- anatase cell of 8 TiO2 units in which aluminum replaces 1 of the titanium atoms and chlorine replaces 1 of the oxygen atoms, lowest arrangement found, stress-free, space group P1, the ideal anatase cell's axes a ≤ b, single domain at 0 K and fixed strain: r2SCAN+rVV10 with PBEsol's Born charges and ε∞ (remark: this method missed its lab check; the cell is polar, so this may be a frozen ferroelectric's response) mean static permittivity 41.8, static permittivity along a 40.4, static permittivity along b 55.9, static permittivity along c 28.9
- gas-phase ligand-exchange reaction SnCl2 + BH3 → SnHCl + BH2Cl: collision-limit rate theory on CCSD(T)//ωB97X-D3(BJ) (remark: not checked against measurements; no saddle was found, and the real rate may be far lower) log10 of an upper bound on the rate constant in cm³ molecule⁻¹ s⁻¹ (100 °C, high-pressure limit) -15.8, log10 of an upper bound on the rate constant in cm³ molecule⁻¹ s⁻¹ (200 °C, high-pressure limit) -14.2, log10 of an upper bound on the rate constant in cm³ molecule⁻¹ s⁻¹ (300 °C, high-pressure limit) -13.2, log10 of an upper bound on the rate constant in cm³ molecule⁻¹ s⁻¹ (400 °C, high-pressure limit) -12.5
- single O atom inserted into amorphous Ta50N32O18, in one cell, at the most stable site, with nearby atoms Ta 2.00, Ta 2.09, Ta 2.11, Ta 2.17 Å away: r²SCAN (remark: a learned potential made the glass) Bader charge of O -1.28 e, rough partial volume of O 5.6 Å³, largest displacement of a host atom (one of N) 0.72 Å
- reaction Ru(EtCp)2(g) + AlH3(N(CH3)3)(g) → RuAl(s) + 2 cyclo[C(CHCH3)CHCHCHCH](g) + N(CH3)3(g) + 5/2 H2(g): ωB97M(2) with measured sublimation enthalpies and rev-vdW-DF2's formation energy of the solid (remark: the same calculation in ωB97M-V missed its lab check) reaction enthalpy at 298 K 2.17 eV
- gaseous MoO2H, name: hydridodioxomolybdenum: ωB97X-D3(BJ) Hirshfeld charge on the Mo atom 0.83 e, Hirshfeld charge on each O atom -0.35 e, Hirshfeld charge on the H atom -0.13 e, Hirshfeld spin population on the Mo atom 0.91, Hirshfeld spin population on each O atom 0.04, Hirshfeld spin population on the H atom 0.00
- gas-phase reaction SnH3(iPr) → SnH4 + propene: PBE0-D3(BJ) magnitude of the transition state's imaginary frequency 1126 cm-1, C-H distance in the transition state (breaking bond) 1.728 Å, Sn-C distance in the transition state (breaking bond) 2.449 Å, Sn-H distance in the transition state (forming bond) 1.939 Å
- non-crystalline Si3N4 with 4.3 surface NH2 and 4.3 surface NH per square nanometer, reaction RuO4 → RuO4* (in which the surface's Si-N bond parts) at a full inhibitor layer of butylamine (bound by BuNH2 → C4H11N*; 1.7 per nm²), less one molecule per cell,, 1.16 nm² cell, gas at 10 Pa: transition-state theory on optB88-vdW//r2SCAN+rVV10 (remark: not checked against measurements; a lower path may exist; from a constrained structure, not a true saddle; its edge-sharing tetrahedra may be unusually reactive; one patch of a glass that a learned potential made; other bonds change too; the adsorbed precursor is ionized, so this holds only at about one per cell; the slab has a lower form; with estimated vibrations) log10 of the net rate per site in s⁻¹, ignoring competing reactions (150 °C) -19.4, log10 of the net rate per site in s⁻¹, ignoring competing reactions (250 °C) -15.3, log10 of the net rate per site in s⁻¹, ignoring competing reactions (350 °C) -12.7
- amorphous oxide of Ga and Zn in the atomic ratio 1:5, Zn atom (with a share of the trapped electrons; neighbours O at 1.95, 1.98 and 2.37 Å; nearest metal Zn at 2.41 Å; 2.38 Å from the defect) at interstitial H (charge -1; as a hydroxyl; nearest metals Zn at 2.4 Å, Zn at 2.4 Å, Zn at 2.6 Å, Zn at 2.6 Å and Zn at 2.7 Å): LAK ΔSCF on r2SCAN geometries (remark: not checked against measurements; a learned potential made the glass; metals trap two of the electrons, and in HSE06 such forms are almost never as stable as charge +1; includes a lasting rearrangement of the glass; without the cell's charged background, about 0.2 eV higher per unit of positive charge) core-level Zn 2p binding-energy shift (relative to its element's mean in the defect-free film) -0.13 eV
- the reaction CH2N(CH)CHC* → CH2N(C)CHC* + H* on Ni-terminated δ-Ni2Si(100) (axes b < a < c): harmonic transition-state theory on rev-vdW-DF2 (remark: this method missed its lab check on barriers) log10 of the forward rate constant in s⁻¹ (200 °C) 6.7, log10 of the forward rate constant in s⁻¹ (300 °C) 7.8, log10 of the forward rate constant in s⁻¹ (400 °C) 8.6, log10 of the backward rate constant in s⁻¹ (300 °C, per site at unit coverages) 10.6
- ferroelectric LiO3Ta, substitutional aluminum impurity at the lithium site, with the pure elements as reservoirs: rev-vdW-DF2 with HSE06 band edges (remark: not checked against measurements) formation energy with Fermi level in mid gap -2.61 eV, most stable charge with Fermi level in mid gap 2 e
- reaction Ru(C2H5)Cp(CO)2(g) + 5/2 N2H4(g) → Ru(s) + C2H4(g) + 5 HCN(g) + 2 CO(g) + 11/2 H2(g): CCSD(T) with measured sublimation enthalpies reaction enthalpy at 298 K 4.79 eV
- amorphous oxide of In and Ga in the atomic ratio 1:5, Ga atom (bonded to 4 O; 3.73 Å from the defect) at an O vacancy (charge +2; the missing O was bonded to 3 Ga; nearest metals Ga at 1.7 Å, Ga at 2.1 Å, Ga at 2.2 Å, Ga at 2.4 Å and Ga at 3.2 Å): HSE06 on r2SCAN geometries (remark: such values missed their lab check; a learned potential made the glass) quadrupole coupling C_Q of ⁷¹Ga -12.3 MHz
- gas-phase reaction Rh(MeCp)(cod) + NH3 → Rh(NH2)(cod) + MeCpH, cod: 1,5-cyclooctadiene: ωB97M-V//PBE0-D3(BJ) (remark: not checked against measurements) reaction enthalpy at 298 K 213.5 kJ/mol, Gibbs energy of reaction at 298 K and 1 bar 199 kJ/mol, Gibbs energy of reaction at 500 K and 1 bar 188 kJ/mol, Gibbs energy of reaction at 700 K and 1 bar 176 kJ/mol
- alpha-quartz SiO2 (space group P3221), interstitial Pt, net spin 0 μB at charge 0 and 1 μB at charge -1: r²SCAN (remark: one charge is never the lowest (negative U); such energies were too low in their lab check) vertical photoionization energy (electron release from charge -1) 3.18 eV, vertical emission energy if radiative (hole capture at charge -1) 3.42 eV
- B20 PtAl (space group P213), r2SCAN structure: GGA-PBEsol mean Fermi velocity 5.96 ×10⁵ m/s
- an isolated pair of neutral Ne and Mn atoms, lowest electronic state found, relative to the separate atoms: scalar-relativistic PBE0 (remark: not checked against measurements) interaction energy (0.125 Å apart) 12095.1 eV, interaction energy (0.15 Å apart) 8751.6 eV, interaction energy (0.2 Å apart) 4979.8 eV, interaction energy (0.25 Å apart) 3105.0 eV, interaction energy (0.3 Å apart) 2086.8 eV, interaction energy (0.35 Å apart) 1468.6 eV
- TaN(001)/monoclinic HfO2(001)/TaN(001), model's only N atom bonded to four Ta in the electrode in a stack: PBEsol on r2SCAN geometries (remark: atoms' shifts narrowly missed their lab check; one small model of the interface; the stack has a lower, rebuilt form) initial-state N 1s binding-energy shift (relative to the mean line inside the electrode) -0.59 eV
- amorphous Ga-Zn oxide (Ga:Zn = 2:1), O atom (bonded to 2 Ga and 1 Zn; 3.78 Å from the defect) at an O vacancy holding one H (charge -1; as H on metal; the missing O was bonded to 3 Ga; nearest metals Ga at 1.4 Å, Ga at 1.6 Å, Ga at 2.2 Å, Ga at 3.4 Å and Zn at 3.4 Å): HSE06 on r2SCAN geometries (remark: such values missed their lab check; a learned potential made the glass; metals trap two of the electrons, and in HSE06 such forms are almost never as stable as charge +1) quadrupole coupling C_Q of ¹⁷O 5.27 MHz
- TiAl (space group P4/mmm), indices of the four-atom cell: PBEsol on rescaled r2SCAN geometries (remark: not checked against measurements) bulk ballistic conductance per area at 300 K (along [110]) 0.887 ×10¹⁵ S/m²
- HfF4 (100), reaction Hf(acac)* + F* + Sn(acac)2(g) → Hf(acac)2* + SnF(acac)(g) at a top Hf atom (originally bonded to 6 F), 1.52 nm² cell: ωB97M-V//r2SCAN+rVV10 (remark: not checked against measurements; a state may be metastable) reaction energy of the ligand's uptake -0.45 eV
- fragmentation of gaseous SnF(OH)3 into SnF(OH)2 and OH⁻ upon electron capture: ωB97M-V//ωB97X-D3(BJ) (remark: not checked against measurements) thermochemical threshold energy at 0 K 1.98 eV
- gaseous CH3C(O)CHCCH2, 10 Pa in 100 Pa of N2: unimolecular rate theory on CCSD(T)//PBE0-D3(BJ) (remark: the same calculation in ωB97M-V missed its lab check on main-group rates; faster routes may be missing) log10 of an upper bound on the total one-step unimolecular decomposition rate in s⁻¹ (100 °C) -24.5, log10 of an upper bound on the total one-step unimolecular decomposition rate in s⁻¹ (200 °C) -15.2, log10 of an upper bound on the total one-step unimolecular decomposition rate in s⁻¹ (300 °C) -9.1, log10 of an upper bound on the total one-step unimolecular decomposition rate in s⁻¹ (400 °C) -4.8, temperature at which an upper bound on the total one-step unimolecular decomposition rate reaches 0.01 s⁻¹ 495 °C
- heavily fluorine-doped β-Ga2O3 (C2/m) with dopants occupying 2.78% of the oxygen sites (1.6×10²¹ atoms/cm³), periodic array of neutral dopants, site beside 3 Ga (1 of them tetrahedral), at the undoped r2SCAN lattice, site symmetry m, no spin-orbit coupling: r²SCAN (remark: not checked against measurements; another form is close in energy, and other methods may prefer it) Fermi level above the conduction band edge (undoped host with as many electrons in rigid bands) 1.358 eV, density of states at the Fermi level (undoped host with as many electrons in rigid bands) 2.3e+21 per eV per cm³
- gas-phase insertion of Rh(acac) into NH3 to form RhH(acac)(NH2), acac: acetylacetonate: PW6B95-D3(BJ)//ωB97X-D3(BJ) (remark: the same calculation in ωB97M-V missed its lab check on activation energies; a ground state's spin is unsure) activation enthalpy at 298 K (from separated reactants, triplet path) 17.3 kJ/mol
- V_O in a-In-Ga-Zn-O (In:Ga:Zn = 1:4:1), 174-atom sample no. 8: DD-PBE0 (remark: a learned potential made the glass; not checked against measurements) long-range migration barrier from the deepest site (charge +2) 1.44 eV
- gas-phase reaction TaO(OH)3⁻ → TaO(OH)2⁻ + OH: ωB97M-V//ωB97X-D3(BJ) (remark: not checked against measurements; the ion is at best metastable) dissociation energy at 0 K 4.10 eV
- InGaZnO4 (indium gallium zinc oxide) (space group P2/m), nitrogen–vacancy complex (N_O–V_O), with its cations ordered, in its lowest form at each charge: HSE (remark: not checked against measurements) lowest principal value of the elastic dipole (positive if it expands the crystal) (charge -1, Fermi level at the valence band top) -6.3 eV, middle principal value of the elastic dipole (positive if it expands the crystal) (charge -1, Fermi level at the valence band top) -3.4 eV, highest principal value of the elastic dipole (positive if it expands the crystal) (charge -1, Fermi level at the valence band top) -2.1 eV
- gaseous BiMe, name: methylbismuth: ωB97M-V//ωB97X-D3(BJ) change in the cation's energy on relaxing from the neutral's geometry -0.03 eV, change in the anion's energy on relaxing from the neutral's geometry -0.03 eV
- Si(100)-(2×1), with one H on each dimer atom, etch step (*Si)2SiF2 + HF(g) + H2O(g) → (*Si)SiF3 + *SiH + H2O(g) (HF breaking the Si-Si back bond, with H2O as the proton's relay; once the site has reacted with 1 HF), 1.18 nm² cell: ωB97M-V//r2SCAN+rVV10 (remark: not checked against measurements) co-adsorption energy of both molecules before reaction (negative if bound) -0.80 eV, reaction energy (from the separated reactants to the separated products) -1.32 eV, reaction energy (from the separated reactants to the adsorbed products, before desorption) -1.46 eV, desorption energy of the gaseous product 0.13 eV
- Ir(MeCp)(cod) adsorbed on Ir(111) precovered with 5.6 NH per nm², 1.61 nm² cell, cod: 1,5-cyclooctadiene: optB88-vdW//rev-vdW-DF2 (remark: the same calculation in rev-vdW-DF2 missed its lab check on clean surfaces; the layer has a lower arrangement that the search missed; the search may have missed a lower arrangement of the layer; it binds differently on the clean surface) change in adsorption energy from the clean surface (positive if weaker) 0.06 eV
- Rh (space group Fm-3m), P trapped at a vacancy, P next to 12 Rh, including the vacancy's formation, P taken from PH3 with release of H2: PBEsol on rescaled r2SCAN geometries (remark: not checked against measurements; it has a very soft mode at the vacancy, so its vibrations are rough) solution energy (with zero-point energy from r2SCAN) -0.69 eV
- Si⁻ formation from gaseous Si(NSi2H6) by electron attachment with loss of neutral NSi2H6: r2SCAN-D4//ωB97X-D3(BJ) (remark: not checked against measurements) thermochemical threshold energy at 0 K 2.81 eV